W2Si3C5 (P3m1)
functional: DFT-PBEsol
mean atomic volume: 11.3 Å3/atom

Cd3Zn2S4Te (R3m)
functional: PET-MAD-S 1.6 (machine-learned potential)
shear modulus (VRH average): 19.36 GPa
VRH Young's modulus: 52.35 GPa
stiffness matrix element C11: 88.56 GPa
stiffness matrix element C12: 43.67 GPa
stiffness matrix element C13: 40.63 GPa
stiffness matrix element C33: 104.3 GPa

KZnHgAlS4 (C2)
functional: PBEsol+D3(BJ)
remark: doubtful: it includes the strain energy of another functional's geometry
formation energy per atom: -0.88 eV/atom

iron zinc germanide Fe2Zn2Ge (P-3m1)
functional: DFT-PBEsol
magnetic moment: 0.71 μB/atom